DFT results

vdW-DF3-opt1 gives Pt5GaP (P4/mmm) (constrained to the Pt5SnP lattice) an average DOS within approximately ±0.2 eV of the Fermi level of 0.195 states/eV per atom.

LDA predicts that ZrAuAl2 (P4/mmm) (constrained to the ZrAuGa2 lattice) has an average DOS within approximately ±0.2 eV of the Fermi level of 0.390 states/eV per atom and a mean carrier speed at the Fermi energy of 6.095 10⁵ m/s.